DFT results

wurtzite AlN alloyed with Lu at 16.7% of the cation sites, (0001) thin film under -2% biaxial strain, one quasirandom Al40Lu8N48 supercell / r2SCAN+rVV10 (remark: not checked against measurements) / longitudinal sound speed along c at open circuit 8.50 km/s
wurtzite Al0.83Sc0.17N with La on 2.08% of the cation sites, stress-free, one quasi-random Al39Sc8LaN48 cell / r2SCAN / longitudinal sound speed along c at open circuit 9.60 km/s